Computed values

Compound; Symmetry; System; Method; Remark; Isotropic ¹¹⁵In hyperfine coupling a [MHz]; Axial ¹¹⁵In hyperfine coupling b (A∥ = a + 2b) [MHz]
bixbyite In2O3; Ia-3; arsenic replacing oxygen (As(O)), charge +2, spin 1/2, about C1 symmetry, nucleus: In with 5 O at 2.09 to 2.24 Å and 1 As at 2.76 Å, 2.76 Å from the atom with the most spin; HSE06; "this charge is never the stable one; the isotropic part lacks core polarization"; -9.96; 19.4
InP; -; vacancy-nitrogen pair (V(In)–N(P)), charge -2, spin 1/2, about Cs symmetry, nucleus: In with 4 P at 2.55 to 2.58 Å, 2.56 Å from the atom with the most spin, mean of 2 alike; DD-PBE0 on HSE06 geometries; the isotropic part lacks core polarization; -80.1; -2.03